DFT results

1. La2Ag2O5 in Pbam: r²SCAN mean atomic volume 14.1 Å³ per atom
2. monoclinic RbTl$_3$Te$_4$ in C2: r²SCAN mean atomic volume 36.1 Å³ per atom